Calculated properties

Calculations on GeSi2N4 [Pm] (-1% [001] uniaxial strain) with GFN1-xTB (tight binding) (remark: doubtful) yield an average electron effective mass of 1.30 m_e.